At the r²SCAN+rVV10 level, a (001) superlattice of perovskite SrTiO3 and SrZrO3 (3 and 1 cation planes in turn, stress-free) (remark: not checked against measurements) shows a formation energy relative to 0.75 perovskite SrTiO$_3$ + 0.25 perovskite SrZrO$_3$ of 51.0 meV per formula unit.